HSE gives RhCu$_3$Al$_6$ in P3m1 a V/N of 15.0 Å³/atom.